DFT results

| formula | symmetry | functional | calculated density [g/cm³] | E$_{hull}$ (compound itself excluded from the hull) [meV/atom] |
|---|---|---|---|---|
| La$_7$ScMo$_6$O$_{30}$ | R$\bar{3}$, no. 148 | r2SCAN+U | 5.96 | 2 |